Simulation summary

Formula & Space group & Method & Density of electronic states g(E) within roughly 0.2 eV on either side of the Fermi level [states/eV per atom] & Fermi velocity averaged over the Fermi surface [10⁵ m/s] \\
\hline
Cd$_2$Si & Fm$\bar{3}$m & DFT-r2SCAN & 0.194 & 9.108 \\